First-principles data

r2SCAN gives one impact of a neutral 15 eV Ar atom on fluorinated m-HfO2(-111) (18.3 F/nm²) (incident along the normal, on a line that passes 1.14 Å from F 1.0 Å above the top and 1.30 Å from Hf 0.5 Å below the top, slab at 0 K) (remark: not checked against measurements; one trajectory, not a mean; too near zero to tell its sign) a ΔE from the pre-impact slab and free projectile to the relaxed slab and everything that left it, at rest of -0.02 eV.